Calculated properties

WCoNi$_2$Si$_5$ (space group P3m1), (11-20) surface, 5.6 Å slab by r2SCAN => surface energy per unit area 1.85 J/m2